First-principles data

Si–N bond cleavage in Si(OSiH$_{3}$)$_{2}$(OH)-NHSiH$_{3}$ (silicon oxynitride cluster model) by H2O in aqueous solution (+3 explicit H2O, pure H2O, associative) was studied in ωB97M-V/SMD//B3LYP-D4 (remark: this method missed its lab check; in ωB97M-V/SMD it lies below a neighboring minimum, so is no barrier from that side), where its Gibbs free energy change from the isolated reactants to the second transition state (hydrogen transfer) at 25 °C equals 78.7 kJ mol⁻¹, its relative Gibbs energy of the third transition state (hydrogen transfer, 25 °C, separated reactants = 0) equals 78.8 kJ mol⁻¹ and its TS4 Gibbs energy ΔG referenced to the separate reactants at 25 °C (Si–N bond rupture) equals 22.1 kJ mol⁻¹.
Within PBE0-D3(BJ)/SMD//B3LYP-D4, the oxidative attack of peracetic acid on the Ge–Si bond of Ge(SiH$_{3}$)F$_{2}$–SiH$_{3}$ (a cluster mimicking SiGe) in aqueous medium (microsolvated by 3 additional H2O, c(etchant) = 1 mol/L, oxidation in multiple steps) (remark: this method missed its lab check; no saddle was found, so a constrained structure stands in for it) is found to have a G$_{rel}$(TS2) at 25 °C (Ge–Si bond rupture, isolated reactants = 0) of 66.7 kJ mol⁻¹.
Within PBE0-D3(BJ)/SMD//B3LYP-D4, the aqueous cleavage of the Si-O bond of Si(OH)F2-OSiH3 (a cluster model of SiO2) by H2SO4 (3 further explicit waters, etchant at 1 mol/L, its parts already together, associative path) (remark: this method missed its lab check; in ωB97M-V/SMD it lies below a neighboring minimum, so is no barrier from that side) is found to have a Gibbs free energy change from the isolated reactants to the second transition state (hydrogen transfer) at 25 °C of 62.9 kJ mol⁻¹.
the aqueous cleavage of the Si-O bond of Si(CH2SiH3)(OH)2-OSiH3 (a cluster model of a low-k film or a silane's monolayer) by HF (3 additional explicit water molecules, 1 M etchant, associative mechanism) was studied in ωB97M-V/C-PCM//B3LYP-D4 (remark: this method missed its lab check; in ωB97M-V/SMD it lies below a neighboring minimum, so is no barrier from that side), where its Gibbs free energy change from the isolated reactants to the second transition state (hydrogen transfer) at 25 °C equals 54.3 kJ mol⁻¹ and its G(TS3, Si-O breaking) − ΣG(isolated reactants) at 25 °C equals 39.0 kJ mol⁻¹.
Si-O bond breaking by H2O in the water-solvated Si(OH)$_{3}$-OSiH$_{3}$ cluster model of SiO$_{2}$ (+4 explicit H2O, pure H2O, associative) was studied in r²SCAN-D4/SMD//B3LYP-D4 (remark: this method missed its lab check; in ωB97M-V/SMD it lies below a neighboring minimum, so is no barrier from that side), where its Gibbs free energy change from the isolated reactants to the second transition state (hydrogen transfer) at 25 °C equals 68.1 kJ mol⁻¹ and its G(TS3, Si-O breaking) − ΣG(isolated reactants) at 25 °C equals 67.5 kJ mol⁻¹.
the Si–Cl bond-breaking reaction in water between HF and the SiH(SiH$_{3}$)$_{2}$–Cl cluster model of halogen-etched Si (3 additional explicit water molecules, 1 M etchant, associative mechanism) was studied in r²SCAN-D4/SMD//B3LYP-D4 (remark: this method missed its lab check; in ωB97M-V/SMD it lies below a neighboring minimum, so is no barrier from that side), where its G$_{rel}$ of transition state 2 (H transfer and Si–Cl bond rupture, 25 °C, zero at the isolated reactants) equals -1.5 kJ mol⁻¹.
Within ωB97M-V/SMD//B3LYP-D4, the aqueous cleavage of the Si-N bond of SiCl(OH)2-NHSiH3 (a cluster model of nitride with leftover Cl) by HF (3 additional explicit water molecules, 1 M etchant, associative mechanism) (remark: this method missed its lab check; in ωB97M-V/SMD it lies below a neighboring minimum, so is no barrier from that side) is found to have a Gibbs free energy change from the isolated reactants to the second transition state (hydrogen transfer) at 25 °C of 9.4 kJ mol⁻¹.
the aqueous cleavage of the B-O bond of [B(OH)F2-OSiH3]⁻ (a cluster model of borosilicate glass) by water (3 further explicit waters, in pure water, dissociative path) was studied in r²SCAN-D4/SMD//B3LYP-D4 (remark: this method missed its lab check; no saddle was found, so a constrained structure stands in for it; in ωB97M-V/SMD it lies below a neighboring minimum, so is no barrier from that side), where its G(TS2) − ΣG(isolated reactants) for the B–O bond-forming step at 25 °C equals 74.3 kJ mol⁻¹.
H$_{3}$O⁺-assisted Si–O bond scission by aqueous HF in the SiF$_{3}$–OB(OH)$_{2}$ cluster model of borosilicate glass (with 3 extra water molecules treated explicitly, 1 mol L⁻¹ preassembled etchant, via an associative pathway) was studied in LC-ωPBE-D3(BJ)/SMD//B3LYP-D4 (remark: this method missed its lab check; a structure keeps a stray imaginary mode), where its Gibbs free energy of TS2 (Si–O bond formation with H transfer) relative to the separated reactants at 25 °C equals 35.9 kJ mol⁻¹.
aq. HO$_{2}$⁻ oxidation of Ge(GeH$_{3}$)$_{2}$(OH)-SiH$_{3}$ (Ge-Si bond, cluster model for SiGe) (microsolvated by 3 additional H2O, c(etchant) = 1 mol/L, oxidation in multiple steps) was studied in PBE0-D3(BJ)/SMD//B3LYP-D4 (remark: this method missed its lab check; no saddle was found, so a constrained structure stands in for it), where its G$_{rel}$(TS2) at 25 °C (Ge–Si bond rupture, isolated reactants = 0) equals 24.7 kJ mol⁻¹.
Within LC-ωPBE-D3(BJ)/SMD//B3LYP-D4, the aqueous cleavage of the Si-O bond of Si(OH)2-O in the ring Si(OH)2O(Si(OH)2O) (a cluster model of strained SiO2) by HF (3 further explicit waters, etchant at 1 mol/L, associative path) (remark: this method missed its lab check; in ωB97M-V/SMD it lies below a neighboring minimum, so is no barrier from that side) is found to have a G$_{rel}$ of transition state 2 (H transfer and Si–O bond rupture, 25 °C, zero at the isolated reactants) of -26.0 kJ mol⁻¹.
Ga–Sb bond oxidation in GaCl$_{2}$(H$_{2}$O)-SbH$_{2}$ (GaSb cluster model) by aqueous Br$_{2}$ (microsolvated by 3 additional H2O, c(etchant) = 1 mol/L, oxidation in multiple steps) was studied in ωB97M-V/C-PCM//B3LYP-D4 (remark: this method missed its lab check; no saddle was found, so a constrained structure stands in for it; includes the metal's uptake of water; the metal may hold too few waters), where its G(TS2) − ΣG(isolated reactants) for the Sb–Br bond-forming step at 25 °C equals -122.2 kJ mol⁻¹.
the aqueous cleavage of the Si-F bond of Si(OH)3-F by water (helped by F⁻) (3 additional explicit water molecules, 1 M etchant, associative mechanism) was studied in r²SCAN-D4/SMD//B3LYP-D4 (remark: this method missed its lab check; the vibrations don't confirm a saddle), where its Gibbs free energy change from the isolated reactants to the second transition state (hydrogen transfer) at 25 °C equals 28.0 kJ mol⁻¹.
the wet-etch step in which aqueous HF$_{2}$⁻ and NH$_{4}$⁺ together break the Mo-O bond of the MoO$_{3}$ model MoO$_{2}$(OH)-OMoO$_{2}$OH (1 M pre-complexed etchant, +3 explicit H2O, new metal-ligand bond forms first) was studied in PBE0-D3(BJ)/SMD//B3LYP-D4 (remark: this method missed its lab check; in ωB97M-V/SMD it lies below a neighboring minimum, so is no barrier from that side; includes the metal's uptake of water; the metal may hold too few waters; forms with a further bridge, which can be much lower, were left out), where its ΔG‡ of TS2 (Mo–O scission with 2 H transfers, 25 °C) measured from the separated reactants equals 1.0 kJ mol⁻¹.
Within LC-ωPBE-D3(BJ)/SMD//B3LYP-D4, the aqueous cleavage of the Si-N bond of SiF3-NHSiH3 (a cluster model of silicon nitride) by water (helped by NH3) (3 further explicit waters, etchant at 1 mol/L, associative path) (remark: this method missed its lab check; in ωB97M-V/SMD it lies below a neighboring minimum, so is no barrier from that side) is found to have a Gibbs free energy change from the isolated reactants to the second transition state (involving 2 H transfers) at 25 °C of -0.8 kJ mol⁻¹, a TS4 Gibbs energy ΔG referenced to the separate reactants at 25 °C (transfer of hydrogen) of -20.9 kJ mol⁻¹ and a Gibbs energy change from the separated reactants to the fifth transition state (Si–N bond rupture) at 25 °C of -12.9 kJ mol⁻¹.
acid hydrolysis of the Si–O bond in the SiO$_{2}$ cluster model Si(OH)$_{2}$F-OSiH$_{3}$ by aqueous H$_{3}$O⁺ (4 additional explicit water molecules, 1 M etchant, associative mechanism) was studied in ωB97M-V/SMD//B3LYP-D4 (remark: this method missed its lab check; in ωB97M-V/SMD it lies below a neighboring minimum, so is no barrier from that side; probably too high, as the hydronium must stay beside the bond), where its Gibbs free energy change from the isolated reactants to the second transition state (hydrogen transfer) at 25 °C equals 60.7 kJ mol⁻¹.
the wet-etch step in which aqueous HF cleaves the Si-Si bond of the Si(SiH$_{3}$)(SnH$_{3}$)(OH)-SiH$_{3}$ cluster representing SiGeSn (3 additional explicit water molecules, 1 M etchant, associative mechanism) was studied in ωB97M-V/C-PCM//B3LYP-D4 (remark: this method missed its lab check; a structure keeps a stray imaginary mode), where its G$_{rel}$ of TS2 (Si–Si scission + 2 H transfers, 25 °C, zero at isolated reactants) equals 109.0 kJ mol⁻¹.
the water-induced splitting of the Si–N linkage of Si(NH$_{2}$)$_{3}$-NHSiF$_{3}$ (a molecular model of silicon nitride) in aqueous media (+3 explicit H2O, pure H2O, associative) was studied in LC-ωPBE-D3(BJ)/SMD//B3LYP-D4 (remark: this method missed its lab check; in ωB97M-V/SMD it lies below a neighboring minimum, so is no barrier from that side), where its Gibbs free energy change from the isolated reactants to the second transition state (involving 2 H transfers) at 25 °C equals 61.3 kJ mol⁻¹.
Within ωB97M-V/C-PCM//B3LYP-D4, the aqueous cleavage of the Si-Si bond of SiH3-SiH3 (a cluster model of silicon) by HO2⁻ (keeping its O-O bond) (3 additional explicit water molecules, 1 M etchant, associative mechanism) (remark: this method missed its lab check; no saddle was found, so a constrained structure stands in for it) is found to have a Gibbs free energy ΔG at 25 °C of the second transition state, in which the Si–Si bond breaks, referenced to infinitely separated reactants of 39.5 kJ mol⁻¹.
HF-mediated Si–O bond scission in the SiO$_{2}$ model cluster Si(OSiH$_{3}$)(OH)$_{2}$-OSiH$_{3}$ in water (2 additional explicit water molecules, 1 M etchant, associative mechanism) was studied in PBE0-D3(BJ)/SMD//B3LYP-D4 (remark: this method missed its lab check; in ωB97M-V/SMD it lies below a neighboring minimum, so is no barrier from that side), where its Gibbs free energy change from the isolated reactants to the second transition state (hydrogen transfer) at 25 °C equals 47.9 kJ mol⁻¹.
Within LC-ωPBE-D3(BJ)/SMD//B3LYP-D4, the aqueous cleavage of the B-O bond of B(OH)2-OPO(OH)2 (a cluster model of borophosphosilicate glass) by acid hydrolysis with H3O⁺ (3 additional explicit water molecules, 1 M etchant, associative mechanism) (remark: this method missed its lab check; in ωB97M-V/SMD it lies below a neighboring minimum, so is no barrier from that side; probably too high, as the hydronium must stay beside the bond) is found to have a Gibbs free energy change from the isolated reactants to the second transition state (hydrogen transfer) at 25 °C of 29.9 kJ mol⁻¹.
Within r²SCAN-D4/SMD//B3LYP-D4, HF$_{2}$⁻ attack on a Si(OH)$_{3}$-NHBH$_{2}$ cluster representing SiBN with Si–N bond rupture in aqueous medium (3 additional explicit water molecules, 1 M etchant, associative mechanism) (remark: this method missed its lab check; in ωB97M-V/SMD it lies below a neighboring minimum, so is no barrier from that side) is found to have a Gibbs free energy change from the isolated reactants to the second transition state (hydrogen transfer) at 25 °C of 54.7 kJ mol⁻¹.
the aqueous cleavage of the Si-Br bond of Si(SiH3)3-Br (a cluster model of silicon after a halogen's etch) by water (helped by F⁻) (3 additional explicit water molecules, 1 M etchant, associative mechanism) was studied in LC-ωPBE-D3(BJ)/SMD//B3LYP-D4 (remark: this method missed its lab check; in ωB97M-V/SMD it lies below a neighboring minimum, so is no barrier from that side), where its ΔG‡ of TS2 (Si–Br scission with 2 H transfers, 25 °C) measured from the separated reactants equals 8.1 kJ mol⁻¹.
Within r²SCAN-D4/SMD//B3LYP-D4, the aqueous-phase reaction of HF plus HCl with the low-k SiCOH model cluster Si(OSiH$_{3}$)$_{2}$(CH$_{3}$)–OSiH$_{3}$ that breaks the Si–O bond (with 3 extra water molecules treated explicitly, 1 mol L⁻¹ preassembled etchant, via an associative pathway) (remark: this method missed its lab check; in ωB97M-V/SMD it lies below a neighboring minimum, so is no barrier from that side) is found to have a G$_{rel}$(TS2) at 25 °C (Si–O bond rupture, isolated reactants = 0) of 59.3 kJ mol⁻¹.
Within ωB97M-V/C-PCM//B3LYP-D4, the aqueous cleavage of the Ge-Si bond of Ge(OSiH3)(SiH3)2-SiH3 (a cluster model of SiGe under its native oxide) by F⁻ (3 additional explicit water molecules, 1 M etchant, associative mechanism) (remark: this method missed its lab check; in ωB97M-V/SMD it lies below a neighboring minimum, so is no barrier from that side) is found to have a Gibbs energy of the second transition state relative to the separated reactants (Ge-O forms and Ge-Si breaks, 25 °C) of 128.9 kJ/mol.
the aqueous cleavage of the Si-O bond of Si(OH)2-O in the ring Si(OH)2O(SiH2O)2 (a cluster model of strained SiO2) by water (helped by H3PO4) (3 additional explicit water molecules, 1 M etchant, associative mechanism) was studied in LC-ωPBE-D3(BJ)/SMD//B3LYP-D4 (remark: this method missed its lab check; in ωB97M-V/SMD it lies below a neighboring minimum, so is no barrier from that side), where its Gibbs free energy change from the isolated reactants to the second transition state (hydrogen transfer) at 25 °C equals 59.6 kJ mol⁻¹.
breaking of the W–O bond in the WO$_{3}$ model compound WO$_{2}$(OH)-OWO$_{2}$OH by the HO$_{2}$⁻ ion (its O–O bond remaining unbroken) under aqueous conditions (3 additional explicit water molecules, 1 M etchant, pathway in which the metal first binds the incoming group) was studied in r²SCAN-D4/SMD//B3LYP-D4 (remark: this method missed its lab check; in ωB97M-V/SMD it lies below a neighboring minimum, so is no barrier from that side; includes the metal's uptake of water; the metal may hold too few waters; forms with a further bridge, which can be much lower, were left out), where its Gibbs free energy change from the isolated reactants to the second transition state (hydrogen transfer) at 25 °C equals -101.6 kJ mol⁻¹ and its G(TS3, W-O breaking) − ΣG(isolated reactants) at 25 °C equals -77.2 kJ mol⁻¹.
the reaction in which aqueous F⁻ cleaves the Si-Cl bond of SiH$_{3}$-Cl (3 additional explicit water molecules, 1 M etchant, associative mechanism) was studied in DLPNO-CCSD(T)/CBS//B3LYP-D4 plus ωB97M-V/SMD solvation (remark: this method missed its lab check; no saddle was found, so a constrained structure stands in for it), where its G$_{rel}$(TS2) at 25 °C (Si–Cl bond rupture, isolated reactants = 0) equals -15.2 kJ mol⁻¹.
Within LC-ωPBE-D3(BJ)/SMD//B3LYP-D4, the aqueous cleavage of the Si-O bond of Si(CH(CH3)2)(OH)2-OSiH3 (a cluster model of a low-k film or a silane's monolayer) by water (helped by H3PO4) (3 additional explicit water molecules, 1 M etchant, associative mechanism) (remark: this method missed its lab check; in ωB97M-V/SMD it lies below a neighboring minimum, so is no barrier from that side) is found to have a G$_{rel}$ of transition state 2 (H transfer and Si–O bond rupture, 25 °C, zero at the isolated reactants) of 89.8 kJ mol⁻¹.
Within LC-ωPBE-D3(BJ)/SMD//B3LYP-D4, the tin-oxo resist model compound Sn(CH$_{3}$)(OH)$_{2}$-OSn(OH)$_{2}$CH$_{3}$ undergoing Sn–O cleavage by HBr in aqueous medium (1 M pre-complexed etchant, +3 explicit H2O, new metal-ligand bond forms first) (remark: this method missed its lab check; no saddle was found, so a constrained structure stands in for it; includes the metal's uptake of water; the metal may hold too few waters; forms with a further bridge, which can be much lower, were left out) is found to have a G$_{rel}$(TS2) at 25 °C (Sn–O bond rupture, isolated reactants = 0) of -14.3 kJ mol⁻¹.
the aqueous cleavage of the B-O bond of B(OH)2-OB(OH)2 (a cluster model of B2O3) by HF with H3O⁺ (3 further explicit waters, etchant at 1 mol/L, its parts already together, associative path) was studied in PBE0-D3(BJ)/SMD//B3LYP-D4 (remark: this method missed its lab check; in ωB97M-V/SMD it lies below a neighboring minimum, so is no barrier from that side), where its Gibbs free energy change from the isolated reactants to the second transition state (involving 2 H transfers) at 25 °C equals 20.5 kJ mol⁻¹.
the aqueous oxidation of the Si-C bond of Si(OH)3-CH3 (a cluster model of a low-k organosilicate) by H2SO5 (3 further explicit waters, etchant at 1 mol/L, its parts already together, multistep oxidation) was studied in ωB97M-V/SMD//B3LYP-D4 (remark: this method missed its lab check; probably too high, as this functional overestimates saddles with a long O-O bond), where its Gibbs energy of the second transition state relative to the separated reactants (C-O forms, Si-C breaks, O-O breaks and 2 H transfers, 25 °C) equals 162.0 kJ/mol.